When AlIrLu (P-62m, hexagonal) is calculated with HISS, the near-Fermi-level density of states (DOS, window half-width ≈ 0.4 eV) is 0.445 states/eV per atom.